DFT results

## calcium hafnium zirconium nitride (Ca₃HfZr₂N₆) (C2/m)
r2SCAN+rVV10 results
hole effective mass mh* harmonically averaged over directions: 0.405 m0

## Co-Pd compound Co₅Pd (P4/mmm), (110) slab, 3.6 Å thick
PBEsol results
average distance from each atom to its closest neighbor: 2.331 Å
film thickness (nucleus to nucleus): 2.013 Å
closest atom–atom distance: 2.281 Å

## Sr-Mg-Zn compound Sr₄Mg₃Zn₂ (C2/m), (110) slab, 17.0 Å thick
r2SCAN results
DOS within ~0.2 eV of EF: 0.822 states/eV per atom

## Ti₄Rh₄As₃P (P4̄3m)
DD-RSH-CAM results
calculated Eg: 1.56 eV